DFT results

According to transition-state theory on r2SCAN+rVV10, one H2 molecule in amorphous SnO2 (at one cell's bottleneck, in a ring of 4 Sn and 4 O atoms, centred 1.63 Å from the nearest atom of the undisturbed glass, closest contact H to O 1.95 Å) (remark: not checked against measurements; a learned potential made the glass; for the intact gas, which may also react with the glass; a lower path may be missing; uncertain by an order of magnitude or more; a real film may be far more permeable) has a log10 permeability coefficient (mol m⁻¹ s⁻¹ Pa⁻¹) for that cell at 25 °C, dilute gas of -59.4, a log10 permeability coefficient (mol m⁻¹ s⁻¹ Pa⁻¹) for that cell at 200 °C, dilute gas of -42.5 and a log10 permeability coefficient (mol m⁻¹ s⁻¹ Pa⁻¹) for that cell at 400 °C, dilute gas of -34.0. At the transition-state theory on r2SCAN on r2SCAN+rVV10 geometries level, one N2 molecule in amorphous Y2O3 (remark: not checked against measurements; a learned potential made the glass; uncertain by an order of magnitude or more; a real film may be far more permeable; in some cells the gas is partly an ion, which semilocal DFT favours, or a lower path may be missing, or one of the path's saddles is unconfirmed, so the barrier may be too low) shows a log₁₀[P/(mol m⁻¹ s⁻¹ Pa⁻¹)] for the dilute gas at 25 °C, 5-cell median of -78.1, a log₁₀[P/(mol m⁻¹ s⁻¹ Pa⁻¹)] for the dilute gas at 200 °C, 5-cell median of -55.1 and a log₁₀[P/(mol m⁻¹ s⁻¹ Pa⁻¹)] for the dilute gas at 400 °C, 5-cell median of -43.3.